DFT results

Hf0.5Zr0.5O2:Y,F (Pbcn, Y cation fraction 3.12%, F anion fraction 1.56%), stress-free, one quasi-random Zr16Hf15YO63F cell | r²SCAN+rVV10 | cell volume divided by the number of cation sites: 36.76 Å³
Sr-substituted polar orthorhombic Hf0.5Zr0.5O2 with Sr on 6.25% of cation sites and 3.12% of the O sites vacant to compensate it, (001) film at 0% biaxial strain, one quasi-random Hf15Zr15Sr2O62 cell, uniform polarization reversal with oxygen crossing the cation planes, through Pbcm | r²SCAN+rVV10 | V‡ per cation site: 33.47 Å³ | calculated electronic band gap (at the transition state): 4.0 eV